| Formula | Symmetry | System | Functional | Result |
|---|---|---|---|---|
| As1 K1 P2 Zn4 | R-3m | temperature: 300, doping: 20 | r2SCAN | transport effective mass of electrons for n = 10²⁰ cm⁻³ at room temperature 0.33 m0; Fermi surface complexity factor at room temperature for an electron concentration of 10²⁰ cm⁻³ 14.7; doping-optimised n-type power factor along the most favourable axis at room temperature for a 10 fs scattering time 48.0 μW/(cm K²); p-type conductivity mass at room temperature and a doping level of 10²⁰ cm⁻³ 0.70 m0; p-type N_v*K* at room temperature and a carrier density of 10²⁰ cm⁻³ 1.5; maximum p-type power factor along the best axis at room temperature (τ = 10 fs) 9.6 μW/(cm K²) |
| F6 Ge1 Ti1 | R-3 | - | r2SCAN+rVV10 | atomic volume 14 Å³ per atom |